Computed values

Formula; Symmetry; Method; Result
Lu2Li2CO2; R-3m; r2SCAN, of the electrons alone, at long wavelengths; "optical anisotropy Δn 1.081; refractive index 2.912"
Sc2Y2BaLi2Te6; R-3m; r2SCAN; "solar-weighted absorptance of a planar surface 61 %; light transmittance τ_v of a layer of thickness 10 nm under daylight illumination 83 %; Q_LSP (−ε′/ε″) at 633 nm 0.00; optical reflectance for 633 nm light 17 %; reflectance contrast between polarisations at 633 nm 16 points; CIELAB a* − b* 28"
manganese vanadium fluoride MnVF4; P2/m; r2SCAN+U; "elastic shear modulus 22 GPa; elastic modulus (E) 58 GPa"
NbOCl; R3m; r2SCAN+rVV10; "mass density 5.32 g/cc; energy relative to competing phases 227 meV atom⁻¹; energy of cohesion 5.63 eV atom⁻¹"